Computed values

Calculations on a 4-atom Ag cluster on bare CoSi2(111), ending in a Si-Co-Si trilayer (lowest flat-lying form) with r2SCAN+rVV10 yield a r_min(Ag-Ag) within the cluster of 2.85 Å, a shortest interatomic distance to Co in the surface of 2.51 Å, a cluster net charge from Bader analysis of 0.11 e, a μ_spin(cluster), Hirshfeld of 0.0 Bohr magnetons and an E_adh, frozen free-cluster reference (positive = bound) of 9.10 eV.